Calculated properties

Q: What does DFT-PBEsol give for TiSiC2 (P63mc, #186) ((0001) biaxial strain, ε = +3%) (remark: without LO-TO splitting)?
A: The ω_max(Γ) is 777 cm-1.

Q: What does DFT-PBE give for MnFeTe2 (P-3m1, #164) (ε_[0001] = +0.5%, uniaxial)?
A: The a is 4.137 Å, the c is 5.352 Å, the volumetric mass density is 7.662 g/cc, the nearest-neighbor distance averaged over all atoms is 2.672 Å, the minimum first-shell distance around Te is 2.670 Å and the largest Te–ligand distance in the first coordination shell is 2.811 Å.

Task: estimate the DFT-PBEsol result for ScAl3O6 (P-3m1, #164) ((0001) in-plane biaxial strain of -3%, no out-of-plane cell relaxation).
Answer: computed minimum direct energy gap 4.660 eV

Task: estimate the DFT (LDA) result for HfSnS2Se2 (Pm) (remark: doubtful: it includes the strain energy of another functional's geometry).
Answer: E_f -0.90 eV/atom